First-principles data

vacant Si site holding 2 added H near the interface between amorphous SiO₂ and the amorphous InGaZnO₄ beneath it, z = 1.8 Å into amorphous SiO₂, with z = 0 at interface 1
functional: HISS
remark: one site in one model; includes a wider rearrangement of the stack; an unsure charge correction; the same calculation in HSE06 missed its lab check
defect level (0/-2) above EV of a-InGaZnO₄: 2.25 eV

silicon substituting for hafnium together with added hydrogen near the amorphous HfO₂/amorphous InGaZnO₄ interface, z = 2.6 Å into amorphous HfO₂, with z = 0 at interface 1
functional: HISS
remark: one site in one model; includes a wider rearrangement of the stack; involves a charge at which the stack's own anions bond to each other; its depth differs with its charge; the same calculation in HSE06 missed its lab check
defect level (+3/+1) above EV of a-InGaZnO₄: 2.21 eV

a Ga vacancy with added 2 H near the interface of amorphous Al2O3 on amorphous InGaZnO4, 2.2 Å into the amorphous InGaZnO4 from interface 1
functional: HSE06 hybrid DFT
remark: one site in one model; a metastable level; the glass itself may hold the carrier; includes a wider rearrangement of the stack; a broken-symmetry spin state; this method missed its lab check
defect level (+4/+3) above EV of a-InGaZnO₄: 0.34 eV